Simulation summary

CH₃NH₂ adsorbate on the Si termination of hexagonal MoSi₂(101̄1) | rev-vdW-DF2 (remark: this method missed its lab check on binding energies) | Gibbs adsorption energy within the harmonic approximation at 200 °C and 10 Pa: 0.02 eV | Gibbs adsorption energy within the harmonic approximation at 300 °C and 10 Pa: 0.27 eV | Gibbs adsorption energy within the harmonic approximation at 400 °C and 10 Pa: 0.52 eV
MoOF adsorbed on Mo(110) | r2SCAN+rVV10//rev-vdW-DF2 (remark: the same calculation in rev-vdW-DF2 missed its lab check on binding energies) | Gibbs adsorption energy within the harmonic approximation at 200 °C and 10 Pa: -4.15 eV | Gibbs adsorption energy within the harmonic approximation at 300 °C and 10 Pa: -3.86 eV | Gibbs adsorption energy within the harmonic approximation at 400 °C and 10 Pa: -3.58 eV